When TiNiSi-type MnCoGe (001) (3.5 Å thick film) is calculated with HSE, the calculated band-gap energy is 0.0 eV.

When Ti4Mo (010) [P2_1/m] (6.5 Å thick film) is calculated with HSE, the calculated band-gap energy is 0.0 eV.

We ran GGA-PBEsol on LaFe2 [Fd-3m] and found that its length of lattice vector a is 7.285 angstrom.

When BaAl2Te4 [P4/nbm] is calculated with LDA, the calculated maximum gap around the Fermi energy is 1.680 eV and the calculated E_LUMO − E_HOMO is 1.680 eV.

When WPtAu [P4/nmm] is calculated with HSEsol, the calculated band-gap energy is 0.0 eV.

We ran optB88-vdW on a neutral Zr antisite on the Hf site in HfZrAs2S2 [C2] (30 atoms/cell) and found that its density of states within about 0.4 eV of the Fermi energy is 0.185 states/eV per atom.

When V3W3Ge2 [R32] is calculated with GGA-PBEsol, the cell volume per atom is 14 Å³/atom.

When a neutral Zn antisite on the Sc site in ScZnCrO4 [Imma] (28 atoms/cell) is calculated with SOGGA (remark: doubtful), the net magnetic moment of the simulation cell (spin only) is 0.009 μ_B and the maximum atom-resolved spin moment is 2.497 μ_B.